First-principles data

At the CCSD(T)//ωB97X-D3(BJ) level, the gas-phase ion-pair formation e⁻ + SiH2(PMe3) → SiH2⁻ + PMe3⁺ + e⁻ (remark: not checked against measurements) shows a thermochemical threshold energy at 0 K of 8.39 eV.
At the ωB97M-V//ωB97X-D3(BJ) level, the gas-phase ion-pair formation e⁻ + tBuOH → tBu⁺ + OH⁻ + e⁻ (parent molecule: tert-butanol) (remark: not checked against measurements) shows a thermochemical threshold energy at 0 K of 8.94 eV.
At the r2SCAN-D4//ωB97X-D3(BJ) level, the gas-phase dissociative ionization e⁻ + SiH2(NEt2) → SiH2 + NEt2⁺ (rearranged) + 2 e⁻ (remark: not checked against measurements) shows a thermochemical threshold energy at 0 K of 8.30 eV.
At the ωB97M-V//ωB97X-D3(BJ) level, the gas-phase dissociative electron attachment e⁻ + ZnCl(OtBu) → ZnCl + OtBu⁻ (remark: not checked against measurements) shows a thermochemical threshold energy at 0 K of 1.84 eV.
According to ωB97M-V//ωB97X-D3(BJ), the gas-phase dissociative electron attachment e⁻ + ZnCl(OiPr) → Zn(OiPr)⁻ + Cl (remark: not checked against measurements) has a thermochemical threshold energy at 0 K of 2.77 eV.
At the ωB97M-V//ωB97X-D3(BJ) level, the gas-phase dissociative ionization e⁻ + Sn(allyl)Cl3 → Sn(allyl)Cl2⁺ (rearranged) + Cl + 2 e⁻ (remark: not checked against measurements) shows a thermochemical threshold energy at 0 K of 10.77 eV.
At the B2GP-PLYP-D3(BJ)//ωB97X-D3(BJ) level, the gas-phase ion-pair formation e⁻ + Hf(vinyl)Cl3 → Hf(vinyl)Cl2⁺ + Cl⁻ + e⁻ (remark: not checked against measurements) shows a thermochemical threshold energy at 0 K of 8.70 eV.
At the CCSD(T)//ωB97X-D3(BJ) level, the gas-phase dissociative electron attachment e⁻ + GaMe(SiMe3) → GaMe + SiMe3⁻ (remark: not checked against measurements) shows a thermochemical threshold energy at 0 K of 0.30 eV.